Computed values

Crystal, Symmetry, Method, Splitting of the top two valence bands [eV]
C₁₆H₁₄F₆N₄O₆S₂Te₂, P-1, r2SCAN+rVV10, 0.18
BaIn2Se4, Cccm, r2SCAN+rVV10, 0.00
praseodymium oxyselenide (Pr₂O₂Se), P-3m1, r²SCAN, 0.00
KAg₂SbS₃, P-1, r²SCAN, 0.16
LiSc(CO3)2, R-3, r²SCAN, 0.21
ordered Cs₀.₆₂₅Rb₀.₃₇₅Cl, R-3m, r2SCAN+rVV10, 0.00
BaPb(CO₃)₂, C2/c, r²SCAN, 0.11
NaClO3, P213, r²SCAN, 0.00
Ta3TeI4Br3, P3m1, r2SCAN+rVV10, 0.00
LaHBrF, R-3m, r2SCAN+rVV10, 0.22
aluminium niobate (AlNbO₄), Pbcn, r²SCAN, 0.00
Rb₃Pb₂Br₃Cl₄, Imm2, r2SCAN+rVV10, 0.18
RbTlGeO₃, P-1, r²SCAN, 0.26
C12H12N2O3S, P-1, r2SCAN+rVV10, 0.25
La₂PdN₂, I4/mmm, r²SCAN, 0.00
C₁₄H₁₈O₄, P2₁, r2SCAN+rVV10, 0.00